DFT results

* monoclinic Ba2GaPbN (space group P2_1/m): DFT-HSE06 calculated electronic band gap 0.00 eV